According to DFT-r2SCAN, MgB12H9 (C2) has a calculated density of 1.04 g/cm³ and an atomization energy per atom of 4.66 eV per atom. According to r2SCAN+rVV10, HfLaSbO6 (Pna21) has a calculated density of 7.43 g/cm³, a formation energy with respect to competing phases of -9 meV/atom and an atomization energy per atom of 6.48 eV per atom. According to DFT-r2SCAN, NiPrGe3 (Cmmm) has a calculated density of 7.32 g/cm³, a formation energy with respect to competing phases of 5 meV/atom and an electronic density of states at the Fermi level N(EF) of 0.27 per eV per atom. At the r2SCAN+rVV10 level, KNaMoO2F4 (P4/nmm) shows a calculated density of 3.08 g/cm³, a formation energy with respect to competing phases of 166 meV/atom and an atomization energy per atom of 4.53 eV per atom.